{"compound": "triclinic ordered CdSe₀.₅Te₀.₅", "space_group": "P1", "system": "neutral missing Te atom (site 1 of 3), 24 atoms per supercell", "method": "DFT (PBEsol)", "mean radial shift ⟨Δr⟩ of the defect's first neighbours (negative if inward) [Å]": -0.127, "displacement d_max of the most displaced host atom [Å]": 0.896}
{"compound": "orthorhombic Cd2 Mg1 Te5 Zn2", "space_group": "Imm2", "system": "(010) surface plane, slab thickness = 4.5 Å", "method": "DFT (PBEsol)", "specific surface energy [J m⁻²]": 0.3}